V$_2$SiSb$_3$ in No. 115 / hybrid DFT (HSE06) / computed bandgap energy: 0.00 eV
Mo$_2$Ru$_4$AgAl in No. 166, uniaxial strain ∥ [0001]: -1.2% / TM / volume per atom: 14.3 Å^3/atom
CaCu$_2$SiO$_4$ in No. 121 / hybrid DFT (HSE06) (remark: doubtful: it relaxed to a cell whose proportions differ from the given one's by over 8%) / volume per atom: 12.1 Å^3/atom
Pt$_2$CuAs in No. 225 / PET-OMat-S (machine-learned potential) (remark: without LO-TO splitting) / ω$_{max}$(Γ): 168 1/cm